Calculations on a monoclinic Zn3Ni2Hf2(100) slab (C2/m) (12.3 Å film) with optPBE-vdW yield a DOS within ~0.2 eV of EF of 0.695 states/eV per atom. With HSE03, we obtain for an orthorhombic FeNbGe(100) slab (Pnma) (12.5 Å film) a DOS within ~0.2 eV of EF of 0.613 states/eV per atom. Calculations on a monoclinic Ga3Co7(010) slab (C2/m) (6.0 Å film) with HSE06 (remark: doubtful: the cells may be in different spin or electronic states, so their differences needn't come from the stated change) yield a DOS within ~0.2 eV of EF of 0.211 states/eV per atom, a near-EF spin polarization of 45.68 % and a highest spin magnetic moment among all atomic sites of 2.175 μB. Calculations on a tetragonal MnSc2Mg(110) slab (P4/mmm) (4.5 Å film) with HSE06 yield a DOS within ~0.2 eV of EF of 0.596 states/eV per atom, a near-EF spin polarization of 30.80 % and a highest spin magnetic moment among all atomic sites of 3.692 μB. With WC, we obtain for tetragonal ScBaSi (P4/nmm) a DOS within ~0.2 eV of EF of 1.024 states/eV per atom. With PBEsol, we obtain for a (100) film of PdAu4In (about 9 Å thick (on the ordered crystal's own axes), with Ag for the outermost Au) (remark: doubtful) a DOS within ~0.2 eV of EF of 0.476 states/eV per atom. Calculations on an orthorhombic Sn2AuSr(001) slab (Cmcm) (7.0 Å film) with r2SCAN (remark: doubtful) yield a DOS within ~0.2 eV of EF of 0.550 states/eV per atom. Calculations on a rhombohedral Ga2In2PSb3(11-20) slab (R-3m) (7.9 Å film) with r2SCAN+SOC (remark: doubtful) yield a DOS within ~0.2 eV of EF of 0.279 states/eV per atom. Calculations on the (110) surface of Mg4AgGa5 (P4/mmm) (4.2 Å film) with HSE06 (remark: doubtful) yield a DOS within ~0.2 eV of EF of 0.308 states/eV per atom. Calculations on tetragonal NiMo4Ta5 (P4/mmm) with v2-sregTM yield a DOS within ~0.2 eV of EF of 0.783 states/eV per atom. Calculations on a monoclinic Zn3CaGe2(100) slab (C2/m) (14.4 Å film) with LDA yield a DOS within ~0.2 eV of EF of 0.330 states/eV per atom. With PBEsol, we obtain for a trigonal Ag2Pt7(0001) slab (P-31m) (20.7 Å film) a DOS within ~0.2 eV of EF of 1.160 states/eV per atom. With MS-B86bl, we obtain for trigonal Al3Cu2Ag3 (P3m1) a DOS within ~0.2 eV of EF of 0.303 states/eV per atom. With PBEsol, we obtain for tetragonal ZnCaBa (I4mm) a DOS within ~0.2 eV of EF of 0.967 states/eV per atom, a mean carrier speed at the Fermi energy of 3.696 10⁵ m/s, a Hill shear modulus of 13.49 GPa, a Hill Young's modulus EH of 33.14 GPa, an elastic constant C11 of 40.11 GPa and an elastic constant C12 of 11.05 GPa. Calculations on tetragonal Ag2AuMg3 (P4/mmm) with LDA yield a DOS within ~0.2 eV of EF of 0.290 states/eV per atom. Calculations on a sheet of HfVSe4 (P21/m) (1 layer) with rVV10 yield a DOS within ~0.2 eV of EF of 0.386 states/eV per atom, a near-EF spin polarization of 72.24 % and a highest spin magnetic moment among all atomic sites of 1.174 μB. Calculations on the (100) surface of Ag4Al3 (C2/m) (11.0 Å film) with PBEsol (remark: doubtful) yield a DOS within ~0.2 eV of EF of 0.376 states/eV per atom. Calculations on the (11-20) surface of ThSi2 (P6/mmm) (12.3 Å film) with HISS yield a DOS within ~0.2 eV of EF of 0.434 states/eV per atom. Calculations on an orthorhombic IrRuLa4(100) slab (Cmmm) (9.4 Å film) with r2SCAN+SOC yield a DOS within ~0.2 eV of EF of 0.752 states/eV per atom. Calculations on a tetragonal WNbTa2C4(110) slab (P4mm) (4.4 Å film) with r2SCAN+SOC yield a DOS within ~0.2 eV of EF of 0.396 states/eV per atom. Calculations on a trigonal Ni4Sr2GeSi(10-10) slab (P-3m1) (10.5 Å film) with HISS (remark: doubtful) yield a DOS within ~0.2 eV of EF of 0.371 states/eV per atom. Calculations on trigonal SnAuPdSb (P3m1) with HSE06 yield a DOS within ~0.2 eV of EF of 0.329 states/eV per atom and a mean carrier speed at the Fermi energy of 10.34 10⁵ m/s. With PBEsol, we obtain for a tetragonal IrMnSrP2(100) slab (I-4m2) (7.9 Å film) a DOS within ~0.2 eV of EF of 0.557 states/eV per atom, a near-EF spin polarization of -45.79 % and a highest spin magnetic moment among all atomic sites of 2.538 μB. Calculations on an orthorhombic GaAuCa2(010) slab (Amm2) (4.1 Å film) with PBEsol (remark: doubtful) yield a DOS within ~0.2 eV of EF of 0.676 states/eV per atom.